Formula, System, Method, Remark, Result
amorphous SiO2 with 4.1 OH per nm², "band of the C-C stretch of CH bonded to two C and Ru (the lower in wavenumber of 2 such; one mode per cell) at the reacting site before the step O-H* + O-Ru(C5H5)* → (O)2Ru* + CpH (earlier: RuCp2 binds at O-H and loses Cp as CpH), 1.5 nm² cell", GGA-PBEsol, "not checked against measurements; one small patch, and a learned potential made the glass; rough, from few k-points", in-plane IR intensity per cell (x + y) 9.7 km/mol
hydroxylated alpha-Al2O3 (0001) carrying 15.3 × 10¹⁴ bridging OH/cm², "band of the bend of OH bonded to two Al (mixed with the Al-O stretch of OH bonded to two Al; the 3rd highest in wavenumber of 3 such; one mode per cell) at the reacting site after the step Ru(chd)(CO)3 → Ru(chd)(CO)2* + CO (chd = 1,3-cyclohexadiene), cell area 1.4 nm²", r²SCAN+rVV10, "not checked against measurements; the product may have lower forms; less sure, as it couples to atoms that were held", infrared band strength per cell for out-of-plane polarisation 0.2 km/mol
adsorbate-free Rh(111), "band of the up-and-down vibration of H bonded to three Rh (one mode per cell) at the reacting site before the step C5H5* + H* → CpH (earlier: CpH dissociates at a bond to H), cell area 1.0 nm²", rev-vdW-DF2, not checked against measurements, infrared band strength per cell for out-of-plane polarisation 0.2 km/mol
adsorbate-free Ru(0001), "band of the rock of CH3 bonded to Al (2 modes per cell) at the reacting site before the step AlMe2* → AlMe* + Me* (earlier: AlMe3 monomer dissociates at its bond to Me), cell area 1.0 nm²", rev-vdW-DF2, "not checked against measurements; one Me had left the Al atom beforehand, which the equation doesn't show; other bonds also changed, which the equation doesn't show", infrared band strength per cell for out-of-plane polarisation 0.0 km/mol